Computed values

## Ga4Rh4Ca3 [I-43m]
r²SCAN results
CIE L*: 78
colour parameter a*: 8
yellowness (b*): 7
CIELAB chroma: 11

## FeScSi [I4/mmm]
r²SCAN results
CIE L*: 74
colour parameter a*: 1
yellowness (b*): 5
CIELAB chroma: 5